First-principles data

Br$_{3}$ClIn$_{2}$Se (space group #42) was studied in SCAN+rVV10, where its energy of mixing from In2SeCl4 and In2SeBr4 in the I4/mmm structure equals 2.065 meV/atom.